According to r²SCAN+rVV10, the GaAs(110)-supported Bi_4 cluster (bare support) (lowest flat-lying form) has a minimum Bi-Bi interatomic distance in the cluster of 3.04 Å, a minimum distance to surface Ga atoms of 2.71 Å, a cluster net charge from Bader analysis of 0.42 e, a net Hirshfeld spin moment of the cluster of 0.0 Bohr magnetons and a cluster–substrate binding energy excluding the relaxation of the detached cluster (positive = bound) of 5.41 eV.
At the r²SCAN+rVV10 level, the MgO(100)-supported Bi_3 cluster (bare support) (lowest flat-lying form) (remark: the flat form isn't level) shows a minimum Bi-Bi interatomic distance in the cluster of 2.90 Å, a minimum distance to surface O atoms of 2.45 Å, a cluster net charge from Bader analysis of -0.13 e, a net Hirshfeld spin moment of the cluster of 0.9 Bohr magnetons and a cluster–substrate binding energy excluding the relaxation of the detached cluster (positive = bound) of 1.13 eV.
According to r²SCAN+rVV10, the InP(110)-supported Bi_2 cluster (bare support) (lowest heaped or upright form) has a minimum Bi-Bi interatomic distance in the cluster of 2.93 Å, a minimum distance to surface P atoms of 2.72 Å, a cluster net charge from Bader analysis of 0.09 e, a net Hirshfeld spin moment of the cluster of 1.8 Bohr magnetons and a cluster–substrate binding energy excluding the relaxation of the detached cluster (positive = bound) of 1.35 eV.